Computed values

[DFT-r2SCAN] zirconium tantalum carbide ZrTa5C5 (C2/m): volume = 12.2 A^3/atom